* monoclinic (P21/c) HfO2, clamped to the polar phase's (101) plane at +3% biaxial strain, in its own lowest orientation: HSE06 on r2SCAN+rVV10 geometries (remark: not checked against measurements) theoretical bandgap 6.1 eV
* gaseous P(SiH3), name: (silyl)phosphorus: binary-encounter-Bethe (BEB) theory on Hartree-Fock orbitals with an ωB97M-V threshold (remark: not checked against measurements) total ionization cross section at an incident electron energy of 70 eV 8.42 Å², total ionization cross section at an incident electron energy of 100 eV 7.70 Å², total ionization cross section at an incident electron energy of 200 eV 5.57 Å², total ionization cross section at an incident electron energy of 500 eV 3.04 Å², total ionization cross section at an incident electron energy of 1000 eV 1.79 Å²
* In-doped tetragonal (P42/nmc) HfO₂ with In on 6.25% of cation sites and compensating vacancies on 1.56% of O sites, in-plane lattice fixed to the polar phase's (111) plane at -2% biaxial strain, most stable orientation of this phase, one Hf₃₀In₂O₆₃ special quasirandom structure: r2SCAN+rVV10 (remark: the tetragonal cell is distorted, and is tetragonal only on average) average Bader charge of In 2.00 e, average Bader charge of Hf 2.73 e, average Bader charge of O -1.36 e
* reaction CH* → C* + H* on Si-terminated Mo₃Si(110): rev-vdW-DF2 (remark: this method missed its lab check) activation energy (E_a) relative to the adsorbed reactant state 1.30 eV
* amorphous InGaZnO4, In atom (bonded to 5 O; 3.58 Å from the defect) at an O vacancy holding one H (charge -1; as H on metal; the missing O was bonded to 2 In and 1 Ga; nearest metals Ga at 2.1 Å, Ga at 2.3 Å, In at 2.6 Å, In at 2.8 Å and In at 3.5 Å): HSE06 on r2SCAN geometries (remark: such values missed their lab check, which had only other elements; a learned potential made the glass; it may ionize in a larger cell; metals trap two of the electrons, and in HSE06 such forms are almost never as stable as charge +1) quadrupole coupling constant C_Q of ¹¹⁵In 132 MHz
* Rh [Fm3̄m], Heᵢ diffusion: r2SCAN+rVV10 + harmonic transition-state theory on rescaled r2SCAN geometries and vibrations (remark: not checked against measurements; rough, as the barrier is comparable to kT; most of the impurity would be trapped at vacancies, so a measured diffusivity would be lower) log10 of the diffusion coefficient in m²/s at 100 °C -9.5, log10 of the diffusion coefficient in m²/s at 400 °C -8.6, log10 of the diffusion coefficient in m²/s at 800 °C -8.2, apparent activation energy of the diffusion coefficient at 400 °C 0.15 eV, log10 of the diffusion pre-exponential factor D_0 (m²/s) at 400 °C -7.4
* a free-standing (111) film of 5 cation layers cut from polar orthorhombic (Pca21) ZrO2, polar axis c, with 2 H2O taken up on each face and 1 × (H⁺ taken off on the positive face and H⁺ added on the negative face) per 46 Å² cell: r2SCAN+rVV10 (remark: not checked against measurements) ECN of cation layer 1 from the P+ surface 6.5, ECN of cation layer 2 from the P+ surface 6.7, ECN of cation layer 3 from the P+ surface 6.8, ECN of cation layer 4 from the P+ surface 6.7, ECN of cation layer 5 from the P+ surface 6.5
* dissociative ionization of gas-phase GeBrI₃ by electron impact to give GeBrI₂⁺ + I + 2e⁻: PBE0-D3(BJ)//ωB97X-D3(BJ) (remark: not checked against measurements) 0 K thermochemical threshold energy 10.10 eV
* *SiH₂ → *SiH + *H over Mo(111): r2SCAN+rVV10//rev-vdW-DF2 (remark: not checked against measurements) reaction energy relative to isolated adsorbed species, without coadsorbate interactions -0.37 eV
* RP Sr₄Ti₃O₁₀, (001) film at +3% biaxial strain, space group Aea2, the ideal Ruddlesden-Popper cell's axes a ≤ b, single domain at 0 K and fixed strain: DFT (LDA) (remark: the same calculation in r2SCAN+rVV10 missed its lab check; the Ruddlesden-Popper cell can't hold tilts that may lower it; the cell is polar, so this may be a frozen ferroelectric's response) relative permittivity normal to the film between −1 and +1 MV/cm 25.3, through-thickness polarization induced by a 1 MV/cm field 2.15 μC/cm2, energy density ∫E dP on charging to 1 MV/cm along the surface normal 1.08 J/cm³
* adsorbed Cl atom on the mixed Al–Sc termination of Al₃Sc(111) in the presence of preadsorbed N (12.1 atoms nm⁻²), 1.16 nm² of surface per periodic cell: r2SCAN+rVV10//rev-vdW-DF2 (remark: the same calculation in rev-vdW-DF2 missed its lab check on clean surfaces; the surface itself rearranges; the layer rearranges into a lower form than its reference; the layer has a lower arrangement that the search missed; may include a further rebuilding of the surface) binding energy to the surface (negative if bound) -4.82 eV, ΔE_ads relative to the clean surface (positive = weaker adsorption) -0.75 eV
* gaseous MoCpMe(CO)3, name: tricarbonyl(cyclopentadienyl)(methyl)molybdenum: PBE0-D3(BJ)//ωB97X-D3(BJ) (remark: not checked against measurements) vertical IE 7.75 eV, first adiabatic ionization energy 7.42 eV, adiabatic EA (anion rearranges during geometry optimization) 0.96 eV, vertical detachment energy (VDE) of the structurally rearranged anion 2.64 eV
* first transition state in the aqueous cleavage of the Si-H bond of Si(SiH3)F2-H (a cluster model of silicon) by F⁻, 3 further explicit waters, etchant at 1 mol/L, associative path; at this point: Si-F forms and Si-O forms: ωB97M-V/SMD//B3LYP-D4 Si(central)–H(leaving) Wiberg index 0.86, intrinsic atomic orbital partial charge on the central silicon atom 1.33 e, q_IAO(leaving H) -0.21 e
* clean ruthenium (0001) surface, ordered monolayer of the phosphonic acid C11H25O3P (R-PO(OH)2 → RPO3H* + ½ H2, R = undecyl), packing density 3.17 molecules/nm², 1 per supercell: rev-vdW-DF2 (remark: not checked against measurements) reaction energy per molecule relative to the uncoated surface and gas-phase molecules (negative = favorable) -2.79 eV, area-normalized reaction energy with respect to the uncoated substrate and the vapor (negative values favorable) -8.8 eV/nm², work function Φ of the uncoated substrate 5.34 eV
* amorphous In-Ga-Zn-O (In:Ga:Zn = 2:1:3), Zn atom (neighbours O at 1.96, 1.99 and 2.08 Å; H at 1.61 Å; nearest metal Zn at 2.89 Å; 1.61 Å from the defect) at an O vacancy holding one H (charge -1; as H on metal; the missing O was bonded to 1 In and 2 Zn; nearest metals Zn at 1.9 Å, Zn at 2.2 Å, In at 2.4 Å, In at 2.8 Å and Zn at 3.1 Å): HSE06 ΔSCF on r2SCAN geometries (remark: not checked against measurements; a learned potential made the glass; it may ionize in a larger cell; metals trap two of the electrons, and in HSE06 such forms are almost never as stable as charge +1; without the cell's charged background, about 0.2 eV higher per unit of positive charge) E_B(Zn 2p) − ⟨E_B(Zn 2p, defect-free film)⟩ 0.31 eV
* gas-phase dissociative electron attachment e⁻ + Zr(OiPr)4 → Zr(OiPr)3⁻ + OiPr: PBE0-D3(BJ)//ωB97X-D3(BJ) (remark: not checked against measurements) 0 K thermochemical threshold energy 4.58 eV